Compound; Case; Functional; Remark; Result
an O vacancy with added N near the interface of amorphous HfO2 on amorphous InGaZn4O7; 1.8 Å into the amorphous InGaZn4O7 from interface 1; HISS; "one site in one model; a metastable level in HSE06; the glass itself may hold the carrier; includes a wider rearrangement of the stack; the same calculation in HSE06 missed its lab check"; (+3/+2) charge transition level above the VBM of amorphous InGaZn4O7 2.85 eV
interstitial O near the interface of amorphous Al2O3 on amorphous InGaZn4O7; 0.6 Å into the amorphous InGaZn4O7 from interface 2, bonded to 1 In + 1 O + 1 Zn at charge 0, bonded to 1 Al + 2 In + 1 Zn at charge -2; HISS; "one site in one model; a metastable level in HSE06; not converged with the cell's size; the same calculation in HSE06 missed its lab check"; (-1/-2) charge transition level above the VBM of amorphous InGaZn4O7 1.90 eV